Computed values

Within ωB97M-V/C-PCM//B3LYP-D4, HF2⁻ attack on a SiF3-OSiF3 cluster representing SiO2 with Si–O bond rupture in aqueous medium (explicit solvation by 3 further H2O, 1 mol dm⁻³ etchant, by an associative mechanism) (remark: this method missed its lab check; no saddle was found, so a constrained structure stands in for it) is found to have a Gibbs free energy of the first transition state (Si-F bond formation) relative to the separated reactants at 25 °C of 30.2 kJ mol⁻¹. the cluster-model (Si10, H-capped, (100)-like) edge SiHF-Si bond under oxidation by H2O2 with NH3 in aqueous solution (stepwise oxidation by 1 molar preassociated etchant with 3 added explicit waters) was studied in LC-ωPBE-D3(BJ)/SMD//B3LYP-D4 (remark: this method missed its lab check; in ωB97M-V/SMD it lies below a neighboring minimum, so is no barrier from that side), where its Gibbs free energy of the first transition state (Si-O bond formation and H transfer) relative to the separated reactants at 25 °C equals 23.4 kJ mol⁻¹.